Simulation summary

Task: estimate the r2SCAN shifted to the HSE06 gap result for SrPtO3 in Pnma.
Answer: refractive index extrapolated to infinite wavelength 3.07, electronic dielectric constant 9.45, real refractive index (589 nm) 4.00, optical birefringence (λ → ∞) 0.014, optical anisotropy Δn (589 nm) 0.213 and direct absorption onset at α = 1 μm⁻¹ 1.83 eV

Q: What does r2SCAN+rVV10 shifted to the HSE06 gap give for triclinic C18H24N4O8S2 in P-1?
A: The refractive index extrapolated to infinite wavelength is 1.73, the electronic dielectric constant is 2.98, the real refractive index (589 nm) is 1.77, the optical birefringence (λ → ∞) is 0.327, the optical anisotropy Δn (589 nm) is 0.376 and the νd is 21.

Q: What does r2SCAN+rVV10 shifted to the HSE06 gap give for rhombohedral LaMg3Bi3 in R-3?
A: The refractive index extrapolated to infinite wavelength is 3.66, the electronic dielectric constant is 13.4, the real refractive index (589 nm) is 4.50, the optical birefringence (λ → ∞) is 0.199, the optical anisotropy Δn (589 nm) is 0.610 and the direct absorption onset at α = 1 μm⁻¹ is 1.39 eV.

Q: What does r2SCAN shifted to the HSE06 gap give for tetragonal Ba3Fe2O5Te in P4/mmm?
A: The refractive index extrapolated to infinite wavelength is 2.44, the electronic dielectric constant is 5.94, the real refractive index (589 nm) is 2.57, the optical birefringence (λ → ∞) is 0.022, the optical anisotropy Δn (589 nm) is 0.124 and the direct absorption onset at α = 1 μm⁻¹ is 1.28 eV.

Task: estimate the r2SCAN shifted to the HSE06 gap result for trigonal CsRbNpF6 in P-31c.
Answer: refractive index extrapolated to infinite wavelength 1.41, electronic dielectric constant 1.99, real refractive index (589 nm) 1.42, optical birefringence (λ → ∞) 0.017, optical anisotropy Δn (589 nm) 0.017 and νd 81

Q: What does r2SCAN+rVV10 shifted to the HSE06 gap give for orthorhombic Ga3Te3I in Pnma?
A: The refractive index extrapolated to infinite wavelength is 2.77, the electronic dielectric constant is 7.65, the real refractive index (589 nm) is 3.09, the optical birefringence (λ → ∞) is 0.070, the optical anisotropy Δn (589 nm) is 0.099 and the direct absorption onset at α = 1 μm⁻¹ is 2.33 eV.

Q: What does r2SCAN+rVV10 shifted to the HSE06 gap give for monoclinic C14H12N2O2 in Pc?
A: The refractive index extrapolated to infinite wavelength is 1.90, the electronic dielectric constant is 3.61, the real refractive index (589 nm) is 2.04, the optical birefringence (λ → ∞) is 0.311, the optical anisotropy Δn (589 nm) is 0.412 and the νd is 6.6.

Q: What does r2SCAN shifted to the HSE06 gap give for tetragonal YIn(PO4)2 in I-4m2?
A: The refractive index extrapolated to infinite wavelength is 1.75, the electronic dielectric constant is 3.06, the real refractive index (589 nm) is 1.77, the optical birefringence (λ → ∞) is 0.066, the optical anisotropy Δn (589 nm) is 0.067 and the νd is 64.

Task: estimate the r2SCAN+rVV10 shifted to the HSE06 gap result for KAc2Cl7 in R-3m.
Answer: refractive index extrapolated to infinite wavelength 1.72, electronic dielectric constant 2.97, real refractive index (589 nm) 1.75, optical birefringence (λ → ∞) 0.023, optical anisotropy Δn (589 nm) 0.026 and νd 44

Q: What does r2SCAN+rVV10 shifted to the HSE06 gap give for trigonal K6Tl3Cl14 in P3?
A: The refractive index extrapolated to infinite wavelength is 1.82, the electronic dielectric constant is 3.32, the real refractive index (589 nm) is 1.85, the optical birefringence (λ → ∞) is 0.031, the optical anisotropy Δn (589 nm) is 0.011 and the direct absorption onset at α = 1 μm⁻¹ is 1.14 eV.

Q: What does r2SCAN shifted to the HSE06 gap give for SrAu2O2 in I41/amd?
A: The refractive index extrapolated to infinite wavelength is 2.49, the electronic dielectric constant is 6.21, the real refractive index (589 nm) is 2.74, the optical birefringence (λ → ∞) is 0.040, the optical anisotropy Δn (589 nm) is 0.134 and the direct absorption onset at α = 1 μm⁻¹ is 2.26 eV.

Task: estimate the r2SCAN+U shifted to the HSE06 gap result for triclinic ZnNiP2O7 in P-1.
Answer: refractive index extrapolated to infinite wavelength 1.72, electronic dielectric constant 2.97, real refractive index (589 nm) 1.74, optical birefringence (λ → ∞) 0.029, optical anisotropy Δn (589 nm) 0.030 and νd 66

Task: estimate the r2SCAN+rVV10 shifted to the HSE06 gap result for rhombohedral Rb2Ca(SeO3)2 in R-3m.
Answer: refractive index extrapolated to infinite wavelength 1.59, electronic dielectric constant 2.53, real refractive index (589 nm) 1.61, optical birefringence (λ → ∞) 0.114, optical anisotropy Δn (589 nm) 0.123 and νd 40

Q: What does r2SCAN shifted to the HSE06 gap give for orthorhombic K2BiWO4(PO4) in Ibca?
A: The refractive index extrapolated to infinite wavelength is 1.78, the electronic dielectric constant is 3.19, the real refractive index (589 nm) is 1.82, the optical birefringence (λ → ∞) is 0.033, the optical anisotropy Δn (589 nm) is 0.034 and the νd is 36.

Q: What does r2SCAN+rVV10 shifted to the HSE06 gap give for monoclinic RbRuS2 in C2/c?
A: The refractive index extrapolated to infinite wavelength is 3.21, the electronic dielectric constant is 10.3, the real refractive index (589 nm) is 2.61, the optical birefringence (λ → ∞) is 1.159, the optical anisotropy Δn (589 nm) is 1.343 and the direct absorption onset at α = 1 μm⁻¹ is 1.14 eV.

Q: What does r2SCAN+U shifted to the HSE06 gap give for triclinic Na2Ce3Br8 in P1?
A: The refractive index extrapolated to infinite wavelength is 2.51, the electronic dielectric constant is 6.32, the real refractive index (589 nm) is 1.87, the optical birefringence (λ → ∞) is 1.281, the optical anisotropy Δn (589 nm) is 0.427 and the direct absorption onset at α = 1 μm⁻¹ is 0.73 eV.